Computed values

Zn$_{3}$STe$_{2}$ (Cmc2$_{1}$) / PBEsol / harmonic mean of the directional hole effective masses 0.312 m_0 / VRH shear modulus G 26.79 GPa / Hill Young's modulus E$_{H}$ 69.62 GPa / Poisson's ratio (Voigt–Reuss–Hill average) 0.299 / polycrystalline longitudinal sound velocity 4.153 km/s
HfIr$_{2}$Si$_{2}$ (I4/mmm) / optB88-vdW / V/N 15.7 Å³/atom
RhSb (P6$_{3}$/mmc) / MACE-MPA-0 (machine-learned potential) / min. optical phonon freq. at Γ (imag. as negative) 102.9 cm-1
Sc$_{2}$GeSnO$_{6}$ (R3) / r2SCAN / mass density 5.018 g/cm^3 / mean nearest-neighbour (NN) spacing 2.070 Å / a-axis lattice constant 5.410 Å / c-axis lattice parameter 14.77 Å / average Ge-site bond length (6 nearest neighbors) 2.402 Å